First-principles data

We ran revTPSS on InGaAsSb (R3m) ([0001] axis strained uniaxially by +3%) and found that its energy relative to the unstrained structure is 6.864 meV atom⁻¹ and its longitudinal stress in uniaxial tension (+) or compression (−) is 2.683 GPa.